Calculated properties

We ran HSE on the (101̄0) facet of hexagonal In₅PtY₃ (P6̄2m) (6.4 Å film) and found that its work function φ is 3.79 eV.
When the (0001) facet of rhombohedral Ta₃C₂ (R3̄c) (9.9 Å film) is calculated with LDA, the work function φ is 5.24 eV.